Computed values

| Compound | System | Functional | Bader net atomic charge of the reacting Cu at the saddle point [e] | Bader net atomic charge of the reacting C at the saddle point [e] | Bader net atomic charge of the reacting H at the saddle point [e] |
|---|---|---|---|---|---|
| bare Cu(111) | reaction HfCp(NMe2)3 → C11H22HfN3* + H* (by C-H scission; HfCp(NMe2)3 = (cyclopentadienyl)tris(dimethylamido)hafnium) at a full inhibitor layer of (dimethylamino)dimethyl(octyl)silane (bound by SiMe2(nOct)(NMe2) → SiC12H28N* + ½ H2; 1.3 per nm²), less one molecule per cell,, 1.48 nm² cell | r²SCAN+rVV10 | 0.05 | 0.59 | -0.26 |